Simulation summary

rocksalt LuS
functional: DFT (r2SCAN)
remark: metallic, and in good metals electrons carry most of the heat
electronic thermal conductivity by Wiedemann Franz at 300 K: 28 W/(m K)
bulk over shear modulus: 2.21
longitudinal sound speed: 4.47 km/s
transverse sound speed: 2.37 km/s
mean sound speed: 2.65 km/s
Debye temperature: 295 K
minimum lattice thermal conductivity: 0.71 W/(m K)